DFT results

Cr8O21 in P-1, triclinic by r²SCAN+U => elastic tensor component C44 8.8 GPa, elastic tensor component C55 13.4 GPa, elastic tensor component C66 21.9 GPa, elastic tensor component C14 -4.5 GPa, elastic tensor component C15 -3.8 GPa, elastic tensor component C16 10.3 GPa